DFT results

Compound; Space group; Method; Density of states within about 0.4 eV of the Fermi level [states/eV per atom]; Spin polarisation near the Fermi level [%]; Largest spin moment on one atom [μB]
PtFeNi2; P4/mmm; DFT-r2SCAN; 0.571; -54.37; 3.328